Calculated properties

formula & case & functional & remark & mean reaction energy, ΔE$_{rxn}$, per molecule [eV] & ΔE for re-adding the most weakly bound molecule to the layer [eV] \\
\hline
amorphous SiO2 with 4.1 Si-CH3 per nm² & full inhibitor layer of aniline (bound by aniline → C6H6N* + H*, opening a bond of the surface), 1.45 nm² cell, 2.8 molecules per nm² & HSE06-D3(BJ)//r²SCAN+rVV10 & r2SCAN+rVV10 missed its lab check on layers' densities and losses; one patch of a glass that a learned potential made; sensitive to the site; the slab may have a lower form; this layer may not form & -0.73 & -0.11 \\
pristine Ru(0001) & full inhibitor layer of butanoic acid (bound by nPrCOOH → C4H7O2* + ½ H2), 1.57 nm² cell, 6.3 molecules per nm² & r²SCAN+rVV10 & this method missed its lab check on layers' densities and losses & -1.76 & -1.66 \\
clean TiN(100) surface & full inhibitor layer of methoxytrimethylsilane (bound by SiMe3(OMe) → SiC4H11O* + ½ H2), 1.78 nm² cell, 2.2 molecules per nm² & RPBE//r²SCAN+rVV10 & r2SCAN+rVV10 missed its lab check on layers' densities and losses; its electronic state is in doubt; this layer may not form & 0.74 & 0.78 \\
pristine W(110) & full inhibitor layer of trimethoxy(phenyl)silane (bound by SiPh(OMe)3 → SiC9H13O3* + ½ H2), 1.48 nm² cell, 1.3 molecules per nm² & optB88-vdW//r²SCAN+rVV10 & r2SCAN+rVV10 missed its lab check on layers' densities and losses; a molecule has in effect broken & -2.67 & -2.18 \\